Within DFT (PBEsol), LiTaIrAl [F4̄3m] is found to have a lowest Γ-point phonon frequency excluding acoustic modes (imaginary reported as negative) of 171.9 cm^-1, a mean electronic dielectric constant ε_∞ of 20.91, a direction-averaged n(0) of 4.573 and a birefringence n_∥ − n_⊥ relative to the optic axis of 0.000.